Simulation summary

HISS predicts that the (100) surface of orthorhombic In2Ga3As2Sb3 (No. 44) (4.3 Å thin film) has an E_vac − E_CBM of 3.91 eV.
r²SCAN predicts that a substitutional fluorine impurity at the nitrogen site in trigonal HfZrN (No. 156) (substituted fraction x = 1/9) has a ΔE_sub of 0.12 eV.
HSE12s+SOC predicts that a neutral missing beryllium atom (12-fold site) in rhombohedral Be17Hf2 (No. 166) (supercell of 38 atoms) has a density of states within about 0.4 eV of the Fermi energy of 0.158 states/eV per atom.
HSE gives S substituting for Te in Sc2TeSe (R3m) (1 in 7) a density of states within about 0.4 eV of the Fermi energy of 0.331 states/eV per atom.
GGA-PBEsol predicts that tetragonal YPd6Sb (No. 123) has a density of states within about 0.4 eV of the Fermi energy of 0.427 states/eV per atom.
GGA-PBEsol gives Cr2Nb2C3Si (P3m1) (remark: doubtful) a density of states within about 0.4 eV of the Fermi energy of 0.677 states/eV per atom, a spin polarization P close to the Fermi level of 16.88 % and a largest atomic spin magnetic moment of 1.366 μ_B.
LDA gives the (110) surface of cubic TaMoNiAl (No. 216) (10.8 Å thin film) (remark: doubtful: it includes the strain energy of another functional's geometry) a surface formation energy of 2.41 J m-2.
r2SCAN-L gives a substitutional selenium impurity at the sulfur site (next to 5 Cd and 1 Sn) in tetragonal Cd3SnS4 (No. 123) (substituted fraction x = 1/16) a density of states within about 0.4 eV of the Fermi energy of 0.104 states/eV per atom.
GGA-PBEsol gives a film, in (110) orientation, of NbRh2Al3 (thickness t ≈ 8 Å (ordered-cell indices), Ag substitution at the outermost Al sites) an average distance from each atom to its closest neighbor of 2.542 Å, a separation of the outermost nuclei along the surface normal of 6.975 Å and a distance from a substituted site to the nearest host atom in the film of 2.636 Å.
HSE gives the (100) surface of tetragonal SnTe3 (No. 129) (8.8 Å thin film) (remark: doubtful) a density of states within about 0.2 eV of the Fermi energy of 0.339 states/eV per atom.
PBE0 predicts that a substitutional sodium impurity at the rubidium site in tetragonal Cs3RbBr4 (No. 139) (substituted fraction x = 1/5) has a calculated width of the largest electronic gap close to EF of 6.000 eV and a calculated gap between the highest occupied and lowest unoccupied levels of 6.000 eV.
TASK gives orthorhombic HfCoSi (No. 62) a density of states within about 0.4 eV of the Fermi energy of 0.614 states/eV per atom.
rSCAN gives cubic Au3VSe4 (No. 215) a formation energy of -0.27 eV atom⁻¹.
GGA-PBEsol predicts that a neutral selenium-on-tin antisite (site 2 of 2) in rhombohedral CdSn3Se4 (No. 166) (32-atom supercell, referenced to the pure elements) has a formation energy E_f of 1.72 eV.
HSE gives Ir substituting for Co (next to 8 Fe and 4 Pt) in Fe6Co3Pt4Ni3 (Cmmm) (1 in 6) a ΔE_sub of -0.02 eV.
GGA-PBEsol gives a substitutional lead impurity at the germanium site in tetragonal CaPtGeSi2 (No. 107) (substituted fraction x = 1/9) a density of states within about 0.4 eV of the Fermi energy of 0.293 states/eV per atom.